Computed values

Formula  Space group  Theory  Remark  Pugh's ratio B/G  Longitudinal sound velocity [km s⁻¹]  vt [km s⁻¹]  Average sound speed v_avg [km s⁻¹]  Debye temperature TD [K]  Theoretical minimum κL [W/(m·K)]
NbPd₅  Cmmm  r²SCAN  metallic, and in good metals electrons carry most of the heat  2.51  5.13  2.62  2.93  353  0.94